DFT results

1. Ti3VSi2Ge2 [Pmmm], biaxial ε∥ = -0.8%, (001) plane: DFT-PBE (remark: doubtful: the average over energy may be far from the value at the Fermi level itself, and can even change the other way) density of states within about 0.2 eV of the Fermi energy 0.679 states/eV per atom